Calculated properties

Ni3Sn-type Ni3In, Ag_Ni, 8.33% Ag doping / DFT (PBEsol) / D(E) averaged from about 0.4 eV below to about 0.4 eV above EF: 1.185 states/eV per atom / spin polarization near EF: -6.53 % / maximum atom-resolved spin moment: 0.089 μB
Pd6Al5 (space group C2/m, #12) / r2SCAN+SOC / D(E) averaged from about 0.4 eV below to about 0.4 eV above EF: 0.365 states/eV per atom